Calculated properties

Compound & Symmetry & System & Functional & Remark & Result \\
\hline
Li₂PtSi & F4̄3m & (111) facet & r2SCAN & - & adsorption energy of intact H₂ (r²SCAN) -0.06 eV \\
TlLuZr2O6 & R-3 & - & r2SCAN & - & B_0 59 GPa \\
CaCu₃O₄ & Pm3̄n & ion: O, by: vacancy, directions: 3 & a search for hops corrected in HSE06 (with a learned potential, which alone relaxed some or all structures) & here with no correction for the supercell's size & HSE06 hybrid-functional 3D percolation barrier for oxygen vacancy hopping 0.45 eV \\
ZnSn₃O₇ & Cc & - & r2SCAN & - & magnetization M 0.00 Bohr magnetons per atom \\
Ti3O & Pmma & (301) surface & r2SCAN & - & work function 4.28 eV \\
BaAc₃Cu₂N₄ & Amm2 & compare: mixture & LDA against the same mixture relaxed again & - & E(compound) − E(competing-phase mixture) in DFT-LDA -29 meV atom⁻¹ \\
Rh₂In₃Sb & Pn3̄m & (100) facet & RPA, on RPBE's structures & - & adsorption energy of CO in the random phase approximation -1.37 eV \\
La₁₆In₁₄SnRuO₄₈ & P1̄ & - & r²SCANh & - & volume 13.9 A^3/atom \\
W2Mo2C3 & Pmn21 & (012) surface & r2SCAN & - & surface energy σ 3.12 J/m2 \\
KBa₁₄GdSc₁₆O₄₀ & Pm & - & r2SCAN & - & calculated E_gap 3.09 eV \\
Sc9Al & Amm2 & - & r2SCAN & - & volume 23.9 A^3/atom \\
La₃₂RuBi₁₅Sb₁₅Te & Pm3̄m & (100) facet & r2SCAN & - & adsorption energy of intact N₂ (r²SCAN) -0.32 eV \\